gas-phase reaction SbH3 + H2O → SbH2(OH) + H2 by transition-state theory on PBE0-D3(BJ) (remark: not checked against measurements; the barrier from the reactants' complex may be much higher) -> log10 of the rate per molecule in s⁻¹ at a co-reactant partial pressure of 100 Pa and 200 °C -14.6, log10 of the rate per molecule in s⁻¹ at a co-reactant partial pressure of 100 Pa and 300 °C -11.4, log10 of the rate per molecule in s⁻¹ at a co-reactant partial pressure of 100 Pa and 400 °C -9.2
gas-phase reaction SiMeCl3 + HF → SiMeFCl2 + HCl by transition-state theory on CCSD(T)//PBE0-D3(BJ) (remark: not checked against measurements; the barrier from the reactants' complex may be much higher) -> log10 of the rate per molecule in s⁻¹ at a co-reactant partial pressure of 100 Pa and 200 °C -11.2, log10 of the rate per molecule in s⁻¹ at a co-reactant partial pressure of 100 Pa and 300 °C -8.8, log10 of the rate per molecule in s⁻¹ at a co-reactant partial pressure of 100 Pa and 400 °C -7.0